{"compound": "Pt₂Si (101) (I4/mmm) grown on ZnSiO₃ (110) (C2/c)", "method": "r²SCAN+rVV10", "minimum atom–atom distance between film and substrate [Å]": 1.71, "interface dipole barrier [eV]": -0.93}
{"compound": "Al0.25Ga0.75N/In0.1875Ga0.8125N on GaN(0001)", "method": "HSE06 with spin–orbit coupling", "conduction band offset (In₀.₁₈₇₅Ga₀.₈₁₂₅N relative to Al₀.₂₅Ga₀.₇₅N) [eV]": -0.814, "calculated Eg(Al₀.₂₅Ga₀.₇₅N) [eV]": 3.683, "calculated Eg(In₀.₁₈₇₅Ga₀.₈₁₂₅N) [eV]": 2.385}
{"compound": "MgPd (111) (Pm3̄m) grown on InSiTe₃ (0001) (P3̄1m)", "method": "r²SCAN+rVV10", "minimum atom–atom distance between film and substrate [Å]": 2.39, "interface dipole barrier [eV]": -0.30}
{"compound": "R3m BaTiO3(11-20) on Pnma SrY2O4(001)", "method": "r²SCAN+rVV10", "ideal work of separation [J m-2]": 1.47, "minimum atom–atom distance between film and substrate [Å]": 1.93, "interface dipole barrier [eV]": 0.25}
{"compound": "Al₂Mg₂O₅–Si₃Ge interface", "method": "r2SCAN", "remark": "a learned potential made the glass; this method failed its lab check", "insulator density [g/cc]": 2.834, "optical dielectric constant of the insulator": 2.681}
{"compound": "Ir(111) on YF3(010) (β-YF3 structure)", "method": "r²SCAN+rVV10 with HSE06 band edges", "Ec − EF at the interface [eV]": 4.83}
{"compound": "F-43m GaP(100) on P-4m2 InGaP2(001) [zincblende (100)], fit 3", "method": "HSE06", "remark": "not checked against measurements", "valence band offset (GaP relative to InGaP₂) [eV]": -0.13, "conduction band offset (GaP relative to InGaP₂) [eV]": 0.29}
{"compound": "NdSb (100) (Fm3̄m) grown on Zn (0001) (P6₃/mmc)", "method": "r²SCAN+rVV10", "ideal work of separation [J m-2]": 0.95, "minimum atom–atom distance between film and substrate [Å]": 2.68, "ΔΦ (NdSb relative to Zn) [eV]": -0.24}